Simulation summary

* Sc4ZnC2Pb (No. 187): PET-OMAD-S (machine-learned potential) energy of formation -0.51 eV per atom
* Na2BrI (Imma): SevenNet-l3i5 (machine-learned potential) energy of formation -1.50 eV per atom
* Mg2LaRh (No. 63): PET-MAD-S 1.6 (machine-learned potential) energy of formation -0.52 eV per atom
* Mo3Ir4Co (Cmm2): DFT-PBEsol energy of formation -0.10 eV per atom
* LaAuCdAs2 (P3m1): DFT (LDA) energy of formation -0.70 eV per atom
* Ni4PdAl3 (No. 123): DFT (r2SCAN) energy of formation -0.58 eV per atom
* Nd2S2Te (No. 139): DFT-PBEsol energy of formation -1.61 eV per atom
* Sc2InS (R-3m): MACE-MPA-0 (machine-learned potential) energy of formation -1.17 eV per atom